Relaxed structures from a DFT study of the aqueous cleavage of the Si-O bond of SiF-O at a corner of the cube Si8O12, whose other corners bear H (a cluster model of SiO2) by water; 3 further explicit waters

They can include metastable forms and fragments. Learned potentials proposed many of the starting structures.

The reactants' complex (1 F, 15 H, 16 O and 8 Si atoms, singlet), relaxed in B3LYP-D4 in a continuum of water:
40
pbc="F F F"
F -3.214 -0.887 0.233
Si -1.746 -0.655 -0.338
O -1.706 -1.241 -1.839
Si -0.863 -1.434 -3.232
O 0.429 -2.377 -2.925
Si 1.759 -2.687 -2.03
O 2.843 -1.492 -2.263
Si 3.2 0.098 -2.314
O 2.126 0.854 -3.282
Si 0.585 1.342 -3.492
O -0.359 0.032 -3.73
O 0.089 2.111 -2.141
Si -0.352 2.122 -0.578
O 0.949 1.807 0.362
Si 2.269 0.861 0.596
O 3.077 0.719 -0.81
O 1.773 -0.611 1.083
Si 0.834 -1.925 0.876
O 1.338 -2.725 -0.455
O -0.708 -1.433 0.617
O -1.455 0.933 -0.333
O -0.412 2.194 3.132
O -0.265 -0.454 3.823
O -3.047 1.859 2.42
O -2.963 -0.721 3.375
H -1.716 -2.051 -4.243
H 2.334 -3.97 -2.423
H 4.553 0.291 -2.826
H 0.494 2.237 -4.641
H -0.931 3.408 -0.21
H 3.123 1.467 1.613
H 0.896 -2.804 2.036
H 0.183 2.34 2.38
H -0.27 1.248 3.388
H -1.224 -0.656 3.686
H -0.114 -0.584 4.771
H -2.096 2.061 2.608
H -3.119 1.877 1.454
H -3.213 -1.334 2.668
H -3.082 0.181 2.985

The products' complex (1 F, 15 H, 16 O and 8 Si atoms, singlet), relaxed in B3LYP-D4 in a continuum of water:
40
pbc="F F F"
F -0.182 1.35 3.639
Si -0.711 0.814 2.216
O -0.659 2.067 1.198
Si 0.284 3.103 0.353
O 1.844 2.758 0.68
Si 3.136 1.773 0.535
O 3.441 1.52 -1.046
Si 2.933 0.817 -2.43
O 1.535 1.513 -2.897
Si 0.001 1.95 -2.555
O -0.008 2.903 -1.232
O -0.876 0.619 -2.243
Si -1.164 -0.987 -2.24
O 0.236 -1.812 -2.095
Si 1.751 -1.955 -1.524
O 2.678 -0.769 -2.152
O 1.736 -1.819 0.101
Si 1.797 -0.926 1.457
O 2.794 0.347 1.247
O 0.295 -0.367 1.767
O -2.095 -1.371 -0.962
O -2.228 0.308 2.363
O -3.811 0.312 0.099
O -1.52 -3.331 0.874
O -2.668 -2.147 3.017
H -0.015 4.48 0.736
H 4.298 2.383 1.173
H 3.946 0.985 -3.468
H -0.556 2.694 -3.683
H -1.788 -1.372 -3.512
H 2.298 -3.256 -1.9
H 2.274 -1.75 2.566
H -2.409 -0.648 2.668
H -3.813 1.176 -0.341
H -3.332 0.455 0.947
H -2.773 -0.72 -0.605
H -0.555 -3.401 0.933
H -1.683 -2.638 0.191
H -2.22 -2.408 3.837
H -2.211 -2.648 2.289

An intermediate (1 F, 15 H, 16 O and 8 Si atoms, singlet), relaxed in B3LYP-D4 in a continuum of water:
40
pbc="F F F"
F -1.557 -2.714 -1.386
Si -0.636 -1.256 -1.282
O 0.38 0.144 -1.289
Si 1.149 1.336 -0.564
O 1.601 0.942 0.968
Si 1.176 0.673 2.512
O 0.12 1.823 2.998
Si -1.404 2.392 2.881
O -1.571 3.198 1.474
Si -1.318 3.204 -0.143
O 0.186 2.667 -0.45
O -2.411 2.227 -0.855
Si -3.09 0.737 -0.888
O -3.597 0.382 0.631
Si -3.148 -0.109 2.116
O -2.445 1.136 2.905
O -2.073 -1.327 1.975
Si -0.522 -1.804 1.798
O 0.446 -0.785 2.639
O -0.085 -1.733 0.239
O -2.043 -0.376 -1.381
O 2.723 -2.207 0.187
O 3.952 -0.945 -1.819
O 2.248 -0.714 -3.613
O 0.178 -1.762 -2.682
H 2.357 1.729 -1.295
H 2.356 0.707 3.374
H -1.684 3.289 4
H -1.477 4.567 -0.647
H -4.251 0.783 -1.777
H -4.318 -0.564 2.864
H -0.365 -3.154 2.338
H 2.823 -3.168 0.1
H 1.757 -2.05 0.154
H 4.237 -0.078 -1.489
H 3.508 -1.402 -1.048
H 2.996 -0.801 -2.857
H 2.541 -1.216 -4.393
H 1.368 -1.158 -3.249
H -0.107 -2.615 -3.042

An intermediate (1 F, 15 H, 16 O and 8 Si atoms, singlet), relaxed in B3LYP-D4 in a continuum of water:
40
pbc="F F F"
F 1.655 2.194 -2.44
Si 1.092 1.179 -1.301
O 1.975 -0.104 -0.763
Si 2.133 -1.32 0.291
O 0.668 -2.043 0.477
Si -0.838 -1.926 1.111
O -0.739 -1.459 2.667
Si -0.408 -0.36 3.826
O 1.203 -0.111 3.867
Si 2.528 0.269 2.988
O 2.639 -0.772 1.738
O 2.383 1.786 2.421
Si 1.55 2.806 1.438
O 0.033 2.947 2.047
Si -1.397 2.266 2.415
O -1.161 1.04 3.468
O -2.082 1.671 1.059
Si -1.858 0.719 -0.251
O -1.679 -0.824 0.259
O -0.529 1.182 -1.043
O 1.521 2.246 -0.059
O 0.083 -2.539 -2.414
O -2.481 -1.675 -3.15
O 0.757 0.05 -2.883
O -1.482 0.665 -4.154
H 3.086 -2.305 -0.214
H -1.495 -3.227 1.02
H -0.865 -0.852 5.123
H 3.715 0.16 3.832
H 2.193 4.12 1.501
H -2.285 3.257 3.018
H -3.036 0.816 -1.109
H 0.451 -3.207 -3.013
H 0.289 -2.85 -1.517
H -1.647 -2.047 -2.789
H -1.956 -0.145 -3.834
H 0.574 -0.904 -2.683
H -3.095 -1.642 -2.401
H -0.029 0.35 -3.431
H -1.466 0.588 -5.12
